Calculated properties

Al₂Ga₂SnSb₂Te (space group C2, monoclinic) / HSE06 / energy of mixing from Ga4SnSb2Te and Al4SnSb2Te in the I-42m structure 0.721 meV/atom